Q: What does r2SCAN on HSE06 geometries give for Se at the O position in InGaZnO$_{4}$ in P2/m (Ga and Zn ordered in rows, charge +3, spin 1/2, on the O site with 1 Ga and 3 In at a mean 2.15 Å, about C1 symmetry, nucleus: Ga with 4 O at 1.81 to 1.93 Å and 1 Se at 2.63 Å, 2.63 Å from the atom with the most spin) (remark: this charge is never the stable one)?
A: The Voronoi spin population of the atom is 0.014 electrons.

Task: estimate the PBEsol result for SrPb$_{3}$ in Pm-3m (r2SCAN-relaxed structure) (remark: the lattice has imaginary phonons at 295 K in one or more functionals).
Answer: ρλ at constant λ 24.0 ×10⁻¹⁶ Ω m²

Q: What does r2SCAN on r2SCAN+rVV10 geometries give for wz-AlN with V_N at the 180° DW on (21-30) (IDB* with kinks 2.5 u.c. apart, migration step = shift of the existing kinks, q = +1, A$_{wall}$ = 82 Å² per defect) (remark: not checked against measurements; uncorrected for its images' field, which can attract the wall)?
A: The defect binding energy at the domain wall, where positive values favour binding is 0.224 eV and the abs(ΔE) between the two domains is 0.000 eV.

Task: estimate the rev-vdW-DF2 result for Si$_{3}$H$_{8}$ adsorbed on (112)-oriented, Si-terminated tetragonal MoSi$_{2}$ after predeposition of 16.9 Si atoms per nm² (lateral cell area: 1.24 nm²) (remark: the surface itself rearranges; the layer rearranges into a lower form than its reference; the layer has a lower arrangement that the search missed).
Answer: adsorbate net charge from Bader charge analysis -0.07 e, ΔΦ (after minus before adsorption) -0.04 eV and highest unscaled harmonic adsorbate frequency ω$_{max}$ 2154 cm-1